compound & space group & case & functional & cleavage energy Ecl [J/m²] \\
\hline
2H-tantalum disulfide & - & ultrathin sheet, 2-layer & PBE+D3(BJ) & 0.59 \\
ordered Hf₀.₅Zr₀.₅Se₂ & P2₁/m & ultrathin sheet, 1-layer & PBE+D3(BJ) & 0.45 \\
Sb₄SSe₂Te₃ & Cm & ultrathin sheet, 2-layer & PBE+D3(BJ) & 0.47 \\
ordered SnS₁.₅Se₀.₅ & Pmc2₁ & ultrathin sheet, 2-layer & PBE+D3(BJ) & 0.34 \\